First-principles data

1. Fm-3m Li2S(111) on P4mm PbTiO3(100), fit 2: r2SCAN+rVV10 work of separation 0.850 J/m², shortest distance across 1.91 Å, interface dipole -0.929 eV
2. VN(100) [Fm-3m] deposited on Ti2N(210) [P42/mnm]: r2SCAN+rVV10 work of separation 3.91 J/m², shortest distance across 1.98 Å, contact potential -0.295 eV
3. Cmc21 Ca3Ti2O7(100) on Cmcm Gd3NbO7(010): r2SCAN+rVV10 work of separation 1.03 J/m², shortest distance across 2.20 Å, interface dipole -1.64 eV
4. Fm-3m CdF2(111) on Fm-3m CaF2(111): r2SCAN+rVV10 work of separation 1.25 J/m², shortest distance across 2.32 Å, interface dipole 0.195 eV
5. InGaAs2(001) [P-4m2] [zincblende (100)] deposited on BaMoO4(001) [I41/a]: r2SCAN+rVV10 work of separation 0.720 J/m², shortest distance across 2.09 Å, interface dipole 1.29 eV
6. AgAlSe2(101) [I-42d] deposited on TiO2(110) [P42/mnm]: r2SCAN+rVV10 work of separation 0.884 J/m², shortest distance across 1.84 Å, interface dipole 1.10 eV
7. BaF2(111) [Fm-3m] deposited on SrGeO3(10-1) [C2/c]: r2SCAN+rVV10 work of separation 0.725 J/m², shortest distance across 2.39 Å, interface dipole -1.20 eV
8. CaSO4(001) [Cmcm] deposited on AlN(10-10) [P63mc]: r2SCAN+rVV10 work of separation 0.779 J/m², shortest distance across 1.89 Å, interface dipole -0.598 eV
9. SrSe(100) [Fm-3m] deposited on P(010) [Cmce]: r2SCAN+rVV10 work of separation 0.473 J/m², shortest distance across 3.27 Å, interface dipole -0.546 eV
10. WC(10-11) [P-6m2] deposited on WB2(10-12) [P63/mmc]: r2SCAN+rVV10 work of separation 4.77 J/m², shortest distance across 2.06 Å, contact potential -0.633 eV
11. Pt(100) [Fm-3m] deposited on ZnF2(101) [P42/mnm], coincidence cell 4: r2SCAN+rVV10 (remark: this method failed a lab check: work of separation) work of separation 0.841 J/m²
12. Zr3GeO8(001) [I-42m] deposited on LaBO3(101) [Pnma]: r2SCAN+rVV10 work of separation 1.31 J/m², shortest distance across 1.56 Å, interface dipole 1.65 eV
13. NbN(10-10) [P-6m2] deposited on NbRuSb(110) [F-43m]: r2SCAN+rVV10 (remark: this method failed a lab check: work of separation) work of separation 2.54 J/m²
14. SnO2(100) [P42/mnm] deposited on Sc2O3(100) [Ia-3]: r2SCAN+rVV10 work of separation 1.28 J/m², shortest distance across 1.97 Å, interface dipole 0.523 eV
15. CoSi2(110) [Fm-3m] deposited on Pd7Se2(001) [P21/c]: r2SCAN+rVV10 work of separation 3.17 J/m², shortest distance across 2.26 Å, contact potential 0.0347 eV
16. Pnma CaZrO3(001) on Cmc21 Sr2Nb2O7(010): r2SCAN+rVV10 work of separation 1.12 J/m², shortest distance across 2.33 Å, interface dipole -0.0799 eV
17. R-3m Sb2Te3(0001) on R-3c Ga2O3(0001): r2SCAN+rVV10 work of separation 0.417 J/m², shortest distance across 2.92 Å, interface dipole -0.883 eV
18. Co2MnSi(110) [Fm-3m] deposited on MgSe(100) [Fm-3m]: r2SCAN+rVV10 (remark: this method failed a lab check: work of separation) work of separation 1.05 J/m²
19. Al(111) [Fm-3m] deposited on CaO(100) [Fm-3m]: r2SCAN+rVV10 (remark: this method failed a lab check: work of separation) work of separation 0.810 J/m²
20. Ca4Sb2O(001) [I4/mmm] deposited on SrSi6N8(100) [Imm2]: r2SCAN+rVV10 work of separation 1.69 J/m², shortest distance across 2.42 Å, interface dipole -0.903 eV
21. Zr(0001) [P63/mmc] deposited on YSi2(001) [I41/amd]: r2SCAN+rVV10 work of separation 3.50 J/m², shortest distance across 2.61 Å, contact potential -0.185 eV
22. P63/mmc Os(10-10) on P63/mmc PtSn(10-10): r2SCAN+rVV10 work of separation 3.35 J/m², shortest distance across 2.71 Å, contact potential 0.709 eV
23. Ar(111) [Fm-3m] deposited on CaCd2Sb2(0001) [P-3m1]: r2SCAN+rVV10 work of separation 0.195 J/m², shortest distance across 3.51 Å, interface dipole -0.286 eV
24. YbHg(111) [Pm-3m] deposited on AlSb(111)A [F-43m], coincidence cell 3: r2SCAN+rVV10 (remark: this method failed a lab check: work of separation) work of separation 1.45 J/m²
25. BaTiO3(010) [Amm2] deposited on YScO3(001) [Pnma]: r2SCAN+rVV10 work of separation 2.72 J/m², shortest distance across 2.05 Å, interface dipole -0.232 eV
26. Ca4Sb2O(001) [I4/mmm] deposited on CsPbF3(100) [Pm-3m], coincidence cell 3: r2SCAN+rVV10 work of separation 0.712 J/m², shortest distance across 2.18 Å, interface dipole 0.643 eV
27. LiCl(100) [Fm-3m] deposited on Lu2WO6(101) [P2/c]: r2SCAN+rVV10 work of separation 0.831 J/m², shortest distance across 1.86 Å, interface dipole -0.650 eV
28. P-31m CaSb2O6(10-11) on P-31m SrSb2O6(10-11): r2SCAN+rVV10 work of separation 2.34 J/m², shortest distance across 1.99 Å, interface dipole 0.144 eV
29. La(0001) [P63/mmc] deposited on ZrN(100) [Fm-3m]: r2SCAN+rVV10 work of separation 1.91 J/m², shortest distance across 2.65 Å, contact potential 1.17 eV
30. RbCaF3(100) [Pm-3m] deposited on K2PtCl4(001) [P4/mmm]: r2SCAN+rVV10 work of separation 0.540 J/m², shortest distance across 2.55 Å, interface dipole 0.827 eV
31. Ag2F(01-11) [P-3m1] deposited on SrBi2O4(100) [C2/m]: r2SCAN+rVV10 (remark: this method failed a lab check: work of separation) work of separation 0.571 J/m²
32. Fm-3m Li2Te(111) on F-43m ZnSe(100), fit 4: r2SCAN+rVV10 work of separation 0.595 J/m², shortest distance across 2.52 Å, interface dipole -1.22 eV